{"compound": "GePr5Si2", "space_group": "I4/mcm, No. 140", "system": "(0 0 1) facet, half a plane of Ge termination above 2 Pr", "method": "r2SCAN meta-GGA", "outward displacement of the outermost Ge atoms relative to the slab centre [Å]": -0.67}
{"compound": "Ca4Bi1.467P0.533O", "space_group": "I4/mmm, No. 139", "system": "random mixed crystal", "method": "r2SCAN+rVV10", "enthalpy of mixing [meV atom⁻¹]": 14.2, "interaction parameter of mixing Ω_mix [eV per shared site]": 0.254, "ρ_calc [g cm⁻³]": 4.75, "relative volume of mixing ΔV_mix/V_Vegard [%]": 0.5}